Simulation summary

Q: What does WC give for orthorhombic Ag2MgSe4Te in Imma (62% unlike-species pairs, Imma ordering) (remark: doubtful: it includes the strain energy of another functional's geometry)?
A: The E_rel (reference: Imma ordering, 46% unlike pairs) is 8.321 meV/atom.